First-principles data

V₇W₆(10-11) surface [R-3m], 8.4-Å-thick slab by SG4 -> work function Φ 4.23 eV
AlAsGa₄Sb₄ [Cm], point defect Sb_Ga⁰ (site 2 of 4), supercell size: 30 atoms, reference: pure elements by OFR2 (remark: doubtful: it includes the strain energy of another functional's geometry) -> formation energy 1.91 eV
As₃BiS₆ [P2₁/m] by PET-OMAD-S+D3(BJ) (machine-learned potential) -> heat of formation -0.31 eV atom⁻¹
Ga₈MgNi₆(0001) surface [R-3], 9.6-Å-thick slab by GGA-PBEsol -> work function Φ 4.55 eV
CsGaHg₂Te₄ [I222] by HSE -> calculated bandgap energy 2.06 eV
CoFe₅(11-20) surface [P-3m1], 7.9-Å-thick slab by HSE -> work function Φ 4.86 eV
AlCo₄Ti₅ [P4/mmm] by GGA-PBEsol -> heat of formation -0.39 eV atom⁻¹
N₂SeTh₂(11-20) surface [P-3m1], 6.0-Å-thick slab by r²SCAN+SOC (remark: doubtful: it includes the strain energy of another functional's geometry) -> surface energy per unit area 1.25 J m-2
CrB-type ScSi [Cmcm], point defect Fe_Sc, 1/14 substitution by HSE -> density of states within about 0.4 eV of the Fermi energy 0.378 states/eV per atom, spin polarization near the Fermi level -2.79 %, total magnetic moment per cell 3.252 Bohr magnetons, largest single-site spin moment (m_max) 3.358 Bohr magnetons
BiP₂S₂Sb [P1] by AFQMC -> cohesive energy (E_coh) 3.128 eV atom⁻¹
CaN₂Si(110) surface [I-42d], 3.7-Å-thick slab by DFT-LDA (remark: doubtful: it includes the strain energy of another functional's geometry) -> surface energy per unit area 1.89 J m-2
Mo2Cr3Fe [R-3m] by MGGAC -> density of states within about 0.4 eV of the Fermi energy 1.229 states/eV per atom
Ca₂Ni₃Pt [R-3m] by HSE -> density of states within about 0.4 eV of the Fermi energy 0.424 states/eV per atom
Pb₆Se₅Te [P-3m1], point defect Bi_Pb (site 1 of 3), 1/18 substitution by optB88-vdW (remark: doubtful: it includes the strain energy of another functional's geometry) -> substitution energy 1.11 eV
Rh5Sn3 [Cmmm] by HSE -> density of states within about 0.4 eV of the Fermi energy 0.347 states/eV per atom
PtS₆Sn₂ [C2/m] by SevenNet-0+D3(BJ) (machine-learned potential) -> lowest q = 0 optical phonon frequency ν_opt (minus sign if imaginary) 56.35 cm-1